DFT results

| Crystal | Space group | Theory | Remark | Formation energy [eV/atom] |
|---|---|---|---|---|
| BaScIr6Si4 | P6/mmm | PET-OMat-S (machine-learned potential) | - | -0.67 |
| lanthanum scandium tantalum oxide (LaScTa2O8) | I-4 | WC | doubtful: it includes the strain energy of another functional's geometry | -3.17 |
| MoSi4C5 | P3m1 | MACE-MPA-0 (machine-learned potential) | - | -0.11 |
| hafnium tantalum nitride (Hf2Ta3N5) | R-3m | GGA-PBEsol | - | -1.43 |